Calculated properties

wurtzite AlN (P63mc), Be on Al's site next to a vacancy of N, charge -1, spin 1/2, about Cs symmetry, nucleus: N with 4 Al at 1.86 to 1.94 Å, 4.78 Å from the atom with the most spin, mean of 2 alike by HSE06 => isotropic ¹⁴N hfcc 25.4 MHz, ¹⁴N anisotropic hyperfine constant b (A∥ = a + 2b) 1.94 MHz, Voronoi spin population of the atom 0.050 electrons, s contribution to the site's PAW-sphere spin magnetisation 0.009 electrons, spin-up minus spin-down p occupation in the atom's PAW sphere 0.024 electrons
GaN (gallium nitride), nearest-neighbor Si_Ga–Cd_Ga pair, charge +1, spin 1/2, about C1 symmetry, nucleus: N with 3 Ga at 1.95 Å and 1 Cd at 2.27 Å, with the most spin by PBEsol on HSE06 geometries => isotropic ¹⁴N hfcc 8.61 MHz, ¹⁴N anisotropic hyperfine constant b (A∥ = a + 2b) 13.2 MHz, C_Q(¹⁴N) 1.23 MHz, Voronoi spin population of the atom 0.278 electrons
BN (boron nitride) (No. 216), nearest-neighbor Hᵢ–C_B pair, charge -1, spin 1/2, about Cs symmetry, nucleus: N with 1 C at 1.44 Å and 3 B at 1.53 to 1.61 Å, 1.44 Å from the atom with the most spin, mean of 2 alike by HSE06 (remark: this charge is never the stable one) => isotropic ¹⁴N hfcc 9.13 MHz, ¹⁴N anisotropic hyperfine constant b (A∥ = a + 2b) 1.78 MHz, C_Q(¹⁴N) 1.84 MHz, quadrupole asymmetry parameter 0.35, Voronoi spin population of the atom 0.029 electrons, s contribution to the site's PAW-sphere spin magnetisation 0.003 electrons
Si₂N₂O (disilicon dinitride oxide) (No. 36), nearest-neighbor N_O–Al_Si pair, charge 0, spin 1, about C1 symmetry, nucleus: N with 3 Si at 1.70 to 1.73 Å, 2.71 Å from the atom with the most spin by HSE06 => isotropic ¹⁴N hfcc 3.35 MHz, ¹⁴N anisotropic hyperfine constant b (A∥ = a + 2b) 1.62 MHz, C_Q(¹⁴N) -1.93 MHz, quadrupole asymmetry parameter 0.08, Voronoi spin population of the atom 0.055 electrons, s contribution to the site's PAW-sphere spin magnetisation 0.003 electrons
beta-silicon nitride, Agᵢ, charge 0, spin 1/2, about C3h symmetry, nucleus: N with 3 Si at 1.73 to 1.74 Å, 5.98 Å from the atom with the most spin, mean of 6 alike by PBEsol on HSE06 geometries => isotropic ¹⁴N hfcc 1.56 MHz, ¹⁴N anisotropic hyperfine constant b (A∥ = a + 2b) 0.07 MHz, C_Q(¹⁴N) -2.20 MHz, Voronoi spin population of the atom 0.003 electrons
HfZrO4 (Pc), N on O's site next to Ta on Hf's site, polar orthorhombic phase, Hf and Zr in alternate (001) planes, charge +1, spin 1/2, on the O site with 2 Hf and 1 Zr at a mean 2.11 Å, about C1 symmetry, nucleus: N with 1 Ta at 2.00 Å, 1 Hf at 2.25 Å and 1 Zr at 2.28 Å, part of the defect and with the most spin by PBEsol on HSE06 geometries (remark: this charge is never the stable one) => isotropic ¹⁴N hfcc 16.0 MHz, ¹⁴N anisotropic hyperfine constant b (A∥ = a + 2b) 32.5 MHz, C_Q(¹⁴N) 5.10 MHz, Voronoi spin population of the atom 0.732 electrons